DFT results

crystal  space group  case  method  remark  formation energy [eV per atom]
TaNbN₂  Cmc2₁  -  DFT-PBEsol  -  -1.37
Pt₅IrSi₃  Amm2  -  DFT-HSE06  doubtful: it includes the strain energy of another functional's geometry  -0.75
BaCu₂  P6/mmm  -  r2SCAN+SOC  -  0.01
VMoP₂  Pmm2  1:1 superlattice  DFT-r2SCAN  -  -0.80
NbTa₂C₂  R3̄m  -  r2SCAN+SOC  -  -0.74
SrCaMgAsSb  Cmc2₁  -  DFT (LDA)  -  -1.06
PbCd₄Te₄Se  Imm2  -  DFT (LDA)  -  -0.32
ZnHgSi₂O₆  R3  -  SevenNet-l3i5+D3(BJ) (machine-learned potential)  -  -1.76